We ran r2SCAN+rVV10 on the ligand transfer F* + SiBr4 → Br* + SiFBr3, which hands Br to a top In atom (originally bonded to 3 O and 3 F) on fluorinated bixbyite In<sub>2</sub>O<sub>3</sub>(111), F areal density 3.4 × 10¹⁴ cm⁻² (1.78 nm² cell) and found that its Br-In distance at the transition state (a bond that the reaction forms) is 3.89 Å, its Si-F distance at the transition state (a bond that the reaction forms) is 1.97 Å, its Si-Br distance at the transition state (a bond that the reaction breaks) is 2.31 Å, its F-In distance at the transition state (a bond that the reaction breaks) is 2.37 Å and its lower bound on the transition state's imaginary frequency is 65 cm-1.

We ran r2SCAN+rVV10 on the etch step (*Ge)GeCl3 + Cl(g) → *Ge• + GeCl4(g) (Cl• breaking the last Ge-Ge back bond; once the site has reacted with 2 HCl) on Ge(111), with one H on each top Ge atom (1.25 nm² cell) (remark: not checked against measurements; its electronic state is in doubt; without the halogen atom's spin-orbit coupling) and found that its reaction energy (from the separated reactants to the separated products) is -1.98 eV and its reaction energy (from the separated reactants to the adsorbed products, before desorption) is -2.35 eV.

We ran r2SCAN on r2SCAN+rVV10 geometries on the reaction Zn-O + H2 → Zn-H + H-O of one molecule with one Zn-O bond in InGaZnO<sub>4</sub> (amorphous) (mean over 3 typical bonds) (remark: the same calculation in r2SCAN+rVV10 missed its lab check on reaction energies; a learned potential made the glass; the search is unsure in glasses with a metal; reducing the cations instead may be far more favourable) and found that its reaction energy (from the free gas and the empty glass, negative if favourable) is 1.33 eV.

We ran HSE06 + one-dimensional multiphonon theory on a substitutional nickel impurity at the tin site in rutile stannic oxide (net spin 0 μB at charge 0 and 1 μB at charge -1, in a metastable form at charge -1) (remark: other routes probably dominate; depends on where the coupling is taken; such values missed their lab check badly, and real capture can be far faster) and found that its direct multiphonon capture cross-section at 300 K (hole capture at charge -1) is 1.1e-19 cm², its direct multiphonon capture cross-section at 150 K (hole capture at charge -1) is 1.7e-19 cm², its direct multiphonon capture cross-section at 450 K (hole capture at charge -1) is 9.8e-20 cm², its direct multiphonon capture coefficient at 300 K (hole capture at charge -1) is 1.1e-12 cm³/s and its activation energy of the capture cross-section near 300 K (hole capture at charge -1) is -0.01 eV.

We ran r2SCAN with semicore states on an O atom (bonded to 2 Ga and 1 Zn at 1.82 to 2.18 Å) in a-InGaZnO (In:Ga:Zn = 3:2:1) (defect-free, quenched sample 5) (remark: such values missed their lab check; a learned potential made the glass) and found that its quadrupole coupling C_Q of ¹⁷O is 4.80 MHz.

When Be/Zr co-doped zinc-blende GaN (16.7% Be and 16.7% Zr, as fractions of cation sites) (stress-free, one quasi-random Ga32Be8Zr8N48 cell) is calculated with r2SCAN+rVV10 (remark: not checked against measurements; sensitive to the k-mesh or electronic state), the energy relative to the wurtzite phase is 25.8 meV per formula unit.

When an O atom (bonded to 1 Ga and 3 Zn; 2.13 Å from the defect) at interstitial H (charge +1; as a hydroxyl; nearest metals Zn at 2.4 Å, Ga at 2.5 Å, Ga at 2.5 Å, In at 2.7 Å and In at 2.8 Å) in a-InGaZnO (In:Ga:Zn = 1:4:1) is calculated with LAK on r2SCAN geometries (remark: such values missed their lab check; a learned potential made the glass; the sign means little, as η is near 1), the quadrupole coupling C_Q of ¹⁷O is -2.52 MHz.

We ran DFT (PBEsol) on Mn diffusion along the Σ5 (001) twist grain boundary in fcc Cu (remark: the same calculation in r2SCAN missed its lab check; may depend on the cell's width) and found that its activation energy including any defect formation (along [-130]) is 1.02 eV, its activation energy in the easiest direction minus the bulk's is -1.02 eV and its activation energy in the easiest direction minus the bulk's, plus the segregation energy is -1.16 eV.